Simulation summary

a shorted capacitor of tetragonal (P4mm) KNbO3 (001) between NiO2-ended LaNiO3(001) electrodes, 17 cation planes thick, ending in KO, cubic perovskite LaNiO3 strained to fit the film, abrupt single-domain model by r2SCAN+rVV10 (remark: not checked against measurements; sensitive to spin; carriers spilled into the film in r2SCAN+rVV10, so barriers and fields reflect a pinned band edge, not the interface) → electric displacement field in the film's middle 27.5 μC/cm²
tetragonal P4mm KNbO3(001) ferroelectric capacitor with Al(001) electrodes under short-circuit boundary conditions, 17 cation planes thick, ending in KO, fcc Al strained to fit the film, abrupt single-domain model by r2SCAN+rVV10 (remark: not checked against measurements; an electrode reconstructed; sensitive to the k-mesh; carriers spilled into the film in r2SCAN+rVV10, so barriers and fields reflect a pinned band edge, not the interface) → electric displacement field in the film's middle 20.0 μC/cm²